low-density amorphous InGaZnO₄ (5.53 g/cm³), O atom (bonded to 1 In and 3 Zn; 2.75 Å from the defect) at interstitial H (charge -1; as H on metal; nearest metals Zn at 1.6 Å, Zn at 1.7 Å, Zn at 2.9 Å, Zn at 3.1 Å and In at 3.3 Å) / HSE06 on r²SCAN geometries (remark: such values missed their lab check; a learned potential made the glass; usually not the lowest form at this charge) / quadrupole coupling C_Q of ¹⁷O 3.70 MHz